Formula & Theory & Nearest surface Ir distance from adsorbate B [Å] & Nearest surface Ir distance from adsorbate C [Å] & Nearest surface Ir distance from adsorbate O [Å] & B–O bond length in the adsorbate [Å] & Maximum O–C bond distance in the adsorbate [Å] & Longest C–C bond in the adsorbed species [Å] \\
\hline
BOC(CH$_3$)(CHC(CH$_3$)(O))* on Ir(211) & rev-vdW-DF2 & 2.13 & 2.14 & 2.09 & 1.41 & 1.42 & 1.50 \\